Calculated properties

[r²SCAN] LaOF (F-43m): depth of the self-trapped hole's level = 2.47 eV, hole self-trapping energy = 1.04 eV, depth of the level of a hole self-trapped on O = 2.47 eV
[r²SCAN] Mo₂Hg₂O₇ (P2/c): depth of the self-trapped hole's level = 0.62 eV, hole self-trapping energy = 0.19 eV, depth of the level of a hole self-trapped on O = 0.00 eV
[r²SCAN] Ra2Sc2O5 (Pbam): depth of the self-trapped hole's level = 1.30 eV, hole self-trapping energy = 0.47 eV
[r²SCAN] α-RbN₃ (I4/mcm): depth of the self-trapped hole's level = 1.36 eV, hole self-trapping energy = 0.548 eV
[r2SCAN+rVV10] O'-form P₂O₅: depth of the self-trapped hole's level = 2.62 eV, hole self-trapping energy = 1.088 eV
[r²SCAN] melilite-type Be₂Nd₂SiO₇: depth of the self-trapped hole's level = 1.80 eV, hole self-trapping energy = 0.633 eV
[r²SCAN] Ti₂TmNaO₆ (Pmn2₁): depth of the self-trapped hole's level = 1.58 eV, hole self-trapping energy = 0.632 eV
[r²SCAN] BaTi(AsO4)2 (C2/m): depth of the self-trapped hole's level = 2.31 eV, hole self-trapping energy = 0.898 eV
[r2SCAN+rVV10] Te2SeO7 (Pmn21): depth of the self-trapped hole's level = 1.50 eV, hole self-trapping energy = 0.432 eV
[r²SCAN] Ga₂KPS₆ (P1): depth of the self-trapped hole's level = 1.05 eV, hole self-trapping energy = 0.39 eV
[r²SCAN] KLiS2O7 (P-1): depth of the self-trapped hole's level = 2.54 eV, hole self-trapping energy = 1.009 eV
[r2SCAN+rVV10] LiYb2Cl5 (C2/c): depth of the self-trapped hole's level = 0.79 eV, hole self-trapping energy = 0.38 eV, hole hopping barrier = 0.035 eV
[r²SCAN] Ga₂ZnO₄ spinel: depth of the self-trapped hole's level = 0.94 eV, hole self-trapping energy = 0.20 eV
[r²SCAN] SrAl2O4 (P21): depth of the self-trapped hole's level = 2.50 eV, hole self-trapping energy = 1.029 eV
[r2SCAN+rVV10] witherite (BaCO3) (Pnma): depth of the self-trapped hole's level = 1.89 eV, hole self-trapping energy = 0.79 eV
[r2SCAN+rVV10] (NH₃OH)₂C₄O₄N₁₀·H₂O (P2₁): depth of the self-trapped hole's level = 1.96 eV, hole self-trapping energy = 0.91 eV
[r²SCAN] hexagonal BaAl2O4 (P63): depth of the self-trapped hole's level = 2.19 eV, hole self-trapping energy = 0.841 eV
[r²SCAN] TaRbB₂O₆ (Pmn2₁): depth of the self-trapped hole's level = 2.77 eV, hole self-trapping energy = 1.11 eV
[r²SCAN] Li2Nb4O11 (C2/c): depth of the self-trapped hole's level = 1.86 eV, hole self-trapping energy = 0.62 eV, depth of the level of a hole self-trapped on O = 1.86 eV
[r2SCAN+rVV10] AlI₃Cl₆ (C2/c): depth of the self-trapped hole's level = 0.55 eV, hole self-trapping energy = 0.183 eV
[r2SCAN+rVV10] In₂TeS₄ (I4/m): depth of the self-trapped hole's level = 0.78 eV, hole self-trapping energy = 0.24 eV
[r²SCAN] SnHf₃O₈ (I4̄2m): depth of the self-trapped hole's level = 2.53 eV, hole self-trapping energy = 0.77 eV
[r2SCAN+rVV10] brannerite-type MgV2O6 (C2/m): depth of the self-trapped hole's level = 1.81 eV, hole self-trapping energy = 0.459 eV
[r²SCAN] Mo₄SrBa₃O₁₆ (P1): depth of the self-trapped hole's level = 2.11 eV, hole self-trapping energy = 0.702 eV
[r²SCAN] orthorhombic TiCaO₃ (Pnma): depth of the self-trapped hole's level = 1.34 eV, hole self-trapping energy = 0.48 eV
[r²SCAN] SnCd₂O₄ (Pbam): depth of the self-trapped hole's level = 0.48 eV, hole self-trapping energy = 0.16 eV
[r2SCAN+rVV10] ErKBr₄ (P2/c): depth of the self-trapped hole's level = 2.32 eV, hole self-trapping energy = 0.86 eV, hole hopping barrier = 0.293 eV
[r²SCAN] Ti₇Zr₅O₂₄ (Pc): depth of the self-trapped hole's level = 1.55 eV, hole self-trapping energy = 0.58 eV, depth of the level of a hole self-trapped on O = 1.55 eV
[r2SCAN+rVV10] YAs₁₅O₂₄ (Pm): depth of the self-trapped hole's level = 2.27 eV, hole self-trapping energy = 1.00 eV
[r2SCAN+rVV10] SnLiCl₃ (R3c): depth of the self-trapped hole's level = 2.19 eV, hole self-trapping energy = 1.004 eV
[r²SCAN] farringtonite Mg3(PO4)2 (P21/c): depth of the self-trapped hole's level = 2.79 eV, hole self-trapping energy = 1.017 eV
[r2SCAN+rVV10] CuBa₂O₂Br (R3̄m): depth of the self-trapped hole's level = 1.03 eV, hole self-trapping energy = 0.45 eV